{"formula": "tetragonal TiTaGe", "sg": "I4/mmm", "xc": "DFT (r2SCAN)", "lowest optical phonon at the zone centre (negative if imaginary) [cm⁻¹]": 121.0}
{"formula": "rhombohedral RbAcSeTe", "sg": "R3m", "case": "using the KAcSeTe cell parameters", "xc": "optB88-vdW", "calculated smallest direct gap [eV]": 2.244}
{"formula": "tetragonal Hf2Nb2Ga", "sg": "I4/mmm", "xc": "PET-OMat-S (machine-learned potential)", "shear modulus (Hill average) [GPa]": 46.05, "Young's modulus (Hill average) [GPa]": 123.1, "elastic constant C11 [GPa]": 170.1, "elastic constant C12 [GPa]": 104.1, "elastic constant C13 [GPa]": 102.3, "elastic constant C33 [GPa]": 171.1}
{"formula": "hexagonal CaAg2Ga3", "sg": "P6/mmm", "xc": "DFT (PBEsol)", "density of states within about 0.2 eV of the Fermi level [states/eV per atom]": 0.270, "Drude plasma energy (mean over directions) [eV]": 6.283, "Drude plasma energy (in the basal plane) [eV]": 6.204, "Drude plasma energy (along c) [eV]": 6.439, "resistivity times mean free path, ρλ (mean over directions) [10⁻¹⁶ Ω m²]": 12.98, "resistivity times mean free path, ρλ (in the basal plane) [10⁻¹⁶ Ω m²]": 13.30}
{"formula": "tetragonal NaMgAsO4", "sg": "I-4", "case": "10 GPa", "xc": "DFT (PBEsol)", "lowest optical phonon at the zone centre (negative if imaginary) [cm⁻¹]": 160.7, "mean electronic relative permittivity": 2.700, "long-wavelength refractive index (mean over directions)": 1.643, "birefringence (extraordinary less ordinary index)": -0.029}
{"formula": "trigonal Ru5Ge", "sg": "P-3m1", "case": "using the Fe5Ge cell parameters", "xc": "DFT (r2SCAN)", "remark": "without LO-TO splitting", "top optical phonon [cm⁻¹]": 317}
{"formula": "orthorhombic Cd4SSe3", "sg": "Pmn21", "case": "1.5 GPa", "xc": "DFT (LDA)", "calculated smallest direct gap [eV]": 0.532}
{"formula": "ScTiRh", "sg": "P-62m", "xc": "hybrid DFT (HSE06)", "energy of formation [eV per atom]": -0.75}